ωB97M-V/SMD//B3LYP-D4 gives the first TS in the Si-O bond-breaking reaction of OH⁻(aq) with the SiO2 model cluster Si(OH)3-OSiH3 (1 further explicit water, etchant at 1 mol/L, associative path; at this point: Si-O forms and H transfer) a Wiberg index of the scissile Si–O bond to the leaving group of 0.63, a charge of the central Si in Knizia's intrinsic atomic orbital scheme of 1.89 e, an intrinsic atomic orbital (IAO) charge of the departing oxygen of -1.04 e and a WBI of the forming Si–O bond of 0.22.
ωB97M-V/SMD//B3LYP-D4 predicts that the first transition state in the aqueous cleavage of the Si-O bond of SiF2-O in the ring SiF2O(SiH2O)3 (a cluster model of SiO2) by HF (3 further explicit waters, etchant at 1 mol/L, associative path; at this point: Si-F forms and H transfer) has a Wiberg index of the scissile Si–O bond to the leaving group of 0.75, a charge of the central Si in Knizia's intrinsic atomic orbital scheme of 2.03 e, an intrinsic atomic orbital (IAO) charge of the departing oxygen of -1.01 e and a WBI of the forming Si–F bond of 0.15.
ωB97M-V/SMD//B3LYP-D4 predicts that the first transition state in the aqueous cleavage of the Si-O bond of Si(OH)2F-OSi(OH)3 (a cluster model of SiO2) by water (helped by ethylenediamine) (3 further explicit waters, etchant at 1 mol/L, associative path; at this point: Si-O forms and H transfer) has a Wiberg index of the scissile Si–O bond to the leaving group of 0.68, a charge of the central Si in Knizia's intrinsic atomic orbital scheme of 1.93 e, an intrinsic atomic orbital (IAO) charge of the departing oxygen of -1.03 e and a WBI of the forming Si–O bond of 0.39.
ωB97M-V/SMD//B3LYP-D4 predicts that the second intermediate in the aqueous cleavage of the Si-O bond of Si(OCH3)2(CH2OC(O)(CH2CH2CH3))-OCH3 by acid hydrolysis with H3O⁺ (3 further explicit waters, etchant at 1 mol/L, associative path; at this point: adduct) has a Wiberg index of the scissile Si–O bond to the leaving group of 0.39, a charge of the central Si in Knizia's intrinsic atomic orbital scheme of 1.74 e and an intrinsic atomic orbital (IAO) charge of the departing oxygen of -0.56 e.
ωB97M-V/SMD//B3LYP-D4 predicts that the second intermediate in the aqueous cleavage of the Si-O bond of Si(CH3)(OH)2-OSiH3 (a cluster model of a low-k organosilicate) by HF with H3O⁺ (3 further explicit waters, etchant at 1 mol/L, its parts already together, associative path; at this point: adduct) has a Wiberg index of the scissile Si–O bond to the leaving group of 0.35, a charge of the central Si in Knizia's intrinsic atomic orbital scheme of 1.85 e, an intrinsic atomic orbital (IAO) charge of the departing oxygen of -0.85 e and a WBI of the newly formed Si–F bond of 0.53.
ωB97M-V/SMD//B3LYP-D4 predicts that the second transition state in the aqueous cleavage of the Si-O bond of Si(OH)F2-OH by acid hydrolysis with H3O⁺ (3 further explicit waters, etchant at 1 mol/L, associative path; at this point: H transfer) has a Wiberg index of the scissile Si–O bond to the leaving group of 0.62, a charge of the central Si in Knizia's intrinsic atomic orbital scheme of 2.01 e and an intrinsic atomic orbital (IAO) charge of the departing oxygen of -0.77 e.
ωB97M-V/SMD//B3LYP-D4 predicts that the second transition state in the aqueous cleavage of the Si-O bond of SiF3-OSO2OH (a cluster model of SiO2 in sulfuric acid) by water (helped by H3PO4) (3 further explicit waters, etchant at 1 mol/L, associative path; at this point: Si-O forms) has a Wiberg index of the scissile Si–O bond to the leaving group of 0.61, a charge of the central Si in Knizia's intrinsic atomic orbital scheme of 2.05 e and an intrinsic atomic orbital (IAO) charge of the departing oxygen of -0.95 e.
ωB97M-V/SMD//B3LYP-D4 predicts that the first transition state in the aqueous cleavage of the Si-O bond of Si(OH)3-OGa(OH)2(H2O) (a cluster model of a silicate of Ga) by F⁻ (3 further explicit waters, etchant at 1 mol/L, associative path; at this point: Si-F forms) has a Wiberg index of the scissile Si–O bond to the leaving group of 0.59, a charge of the central Si in Knizia's intrinsic atomic orbital scheme of 1.92 e, an intrinsic atomic orbital (IAO) charge of the departing oxygen of -0.85 e and a WBI of the forming Si–F bond of 0.17.
ωB97M-V/SMD//B3LYP-D4 predicts that the first intermediate in the aqueous cleavage of the Si-O bond of Si(OH)2F-OSi(OH)3 (a cluster model of SiO2) by water (helped by NH3) (3 further explicit waters, etchant at 1 mol/L, associative path; at this point: adduct) has a Wiberg index of the scissile Si–O bond to the leaving group of 0.69, a charge of the central Si in Knizia's intrinsic atomic orbital scheme of 1.92 e and an intrinsic atomic orbital (IAO) charge of the departing oxygen of -1.03 e.
ωB97M-V/SMD//B3LYP-D4 gives the first transition state encountered when liquid water cleaves the Si-O bond of Si(OSiH3)(OH)2-OSiH3 (a cluster representing SiO2) (3 further explicit waters, in pure water, associative path; at this point: Si-O forms) a Wiberg index of the scissile Si–O bond to the leaving group of 0.69, a charge of the central Si in Knizia's intrinsic atomic orbital scheme of 1.90 e, an intrinsic atomic orbital (IAO) charge of the departing oxygen of -1.02 e and a WBI of the forming Si–O bond of 0.22.
ωB97M-V/SMD//B3LYP-D4 predicts that the second transition state in the aqueous cleavage of the Si-O bond of Si(OSiH3)2(OCH3)-OSiH3 (a cluster model of SiO2) by acid hydrolysis with H3O⁺ (3 further explicit waters, etchant at 1 mol/L, associative path; at this point: Si-O breaks) has a Wiberg index of the scissile Si–O bond to the leaving group of 0.18, a charge of the central Si in Knizia's intrinsic atomic orbital scheme of 1.92 e and an intrinsic atomic orbital (IAO) charge of the departing oxygen of -0.86 e.
ωB97M-V/SMD//B3LYP-D4 gives the third intermediate in the aqueous cleavage of the Si-O bond of SiF3-OB(OH)2 (a cluster model of borosilicate glass) by HF (3 further explicit waters, etchant at 1 mol/L, associative path; at this point: adduct) a Wiberg index of the scissile Si–O bond to the leaving group of 0.37, a charge of the central Si in Knizia's intrinsic atomic orbital scheme of 2.01 e and an intrinsic atomic orbital (IAO) charge of the departing oxygen of -0.71 e.